DFT results

monoclinic zirconium(IV) oxide, Ni$_{\mathrm{Zr}}$, charge state +2, total spin 1, approximate point group C1 by r2SCAN on HSE06 geometries (remark: a lower, rearranged state exists) => spin population summed over all Ni atoms -0.01 electrons, spin population summed over all O atoms 2.07 electrons, spin population summed over all Zr atoms -0.06 electrons